Compound & Symmetry & Theory & Formation enthalpy [eV/atom] \\
\hline
InLiKBr3 & P2_1/m & r2SCAN+rVV10 & -1.44 \\